Simulation summary

Crystal & Symmetry & Method & Result & experiment \\
\hline
Na3Mg2Nb9Ru2 & P4/mmm & DFT (r2SCAN) & surface energy weighted by Wulff facet area fractions 0.60 J m-2; percentage of total facet area from the dominant form in the equilibrium morphology 72 %; Wulff shape flatness 4.95; elongation of the Wulff shape 1; particle sphericity from the Wulff construction 0.61; formation energy at a particle size of 5 nm 0.088 eV/atom & - \\
Zr4Si5Se & Cmcm & DFT (r2SCAN) & surface energy weighted by Wulff facet area fractions 0.62 J m-2; percentage of total facet area from the dominant form in the equilibrium morphology 73 %; Wulff shape flatness 5.31; elongation of the Wulff shape 1.04; particle sphericity from the Wulff construction 0.60; formation energy at a particle size of 5 nm -0.801 eV/atom & - \\
LiPd2Si & Fm-3m & DFT (r2SCAN) & surface energy weighted by Wulff facet area fractions 1.05 J m-2; Wulff shape flatness 1; elongation of the Wulff shape 1; particle sphericity from the Wulff construction 0.93; formation energy at a particle size of 5 nm -0.570 eV/atom & - \\
Pd4Al3Ge & Im-3m & DFT (r2SCAN) & surface energy weighted by Wulff facet area fractions 0.99 J m-2; Wulff shape flatness 1; elongation of the Wulff shape 1; formation energy at a particle size of 5 nm -0.561 eV/atom & - \\
Ba7Hf4O13(O2)2 & C2/c & r²SCAN+rVV10 & surface energy weighted by Wulff facet area fractions 0.89 J m-2; percentage of total facet area from the dominant form in the equilibrium morphology 56 %; Wulff shape flatness 2.3; elongation of the Wulff shape 1.04; particle sphericity from the Wulff construction 0.77; formation energy at a particle size of 5 nm -3.197 eV/atom & - \\
AuW2Ta4Te & Cmcm, No. 63 & DFT (r2SCAN) & surface energy weighted by Wulff facet area fractions 0.95 J m-2; percentage of total facet area from the dominant form in the equilibrium morphology 66 %; Wulff shape flatness 3.98; elongation of the Wulff shape 1.01; particle sphericity from the Wulff construction 0.67; formation energy at a particle size of 5 nm 0.106 eV/atom & - \\
Ca4Ni13 & R-3m & DFT (r2SCAN) & surface energy weighted by Wulff facet area fractions 0.82 J m-2; percentage of total facet area from the dominant form in the equilibrium morphology 63 %; Wulff shape flatness 3.26; elongation of the Wulff shape 1; formation energy at a particle size of 5 nm 0.090 eV/atom & - \\
barium hafnium sulfide Ba$_2$HfS$_5$ & P2 & DFT (r2SCAN) & surface energy weighted by Wulff facet area fractions 0.21 J m-2; percentage of total facet area from the dominant form in the equilibrium morphology 71 %; Wulff shape flatness 3.98 & - \\
titanium oxide TiO$_2$ & P321 & DFT (r2SCAN) & surface energy weighted by Wulff facet area fractions 1.06 J m-2; Wulff shape flatness 1.03; elongation of the Wulff shape 1; particle sphericity from the Wulff construction 0.95; formation energy at a particle size of 5 nm -3.204 eV/atom & TiO2 (rutile, P42/mnm): mean surface energy = 2.2 J/m² (surface enthalpy) \\
CsHfZrTi4GaSi9Te2 & Pmm2 & r²SCAN+rVV10 & surface energy weighted by Wulff facet area fractions 0.60 J m-2; percentage of total facet area from the dominant form in the equilibrium morphology 74 %; Wulff shape flatness 5.16; elongation of the Wulff shape 1; particle sphericity from the Wulff construction 0.59; formation energy at a particle size of 5 nm -0.558 eV/atom & - \\
barium bismuth oxide BaBiO$_3$ & P$\bar{1}$ & DFT (r2SCAN) & surface energy weighted by Wulff facet area fractions 0.56 J m-2; percentage of total facet area from the dominant form in the equilibrium morphology 22 %; Wulff shape flatness 1.28; elongation of the Wulff shape 1.14; particle sphericity from the Wulff construction 0.90; formation energy at a particle size of 5 nm -1.844 eV/atom & - \\
Hf$_4$Ti$_2$TlPbB$_{10}$ & P3m1 & DFT (r2SCAN) & surface energy weighted by Wulff facet area fractions 0.78 J m-2; percentage of total facet area from the dominant form in the equilibrium morphology 79 %; Wulff shape flatness 8.16; elongation of the Wulff shape 1 & - \\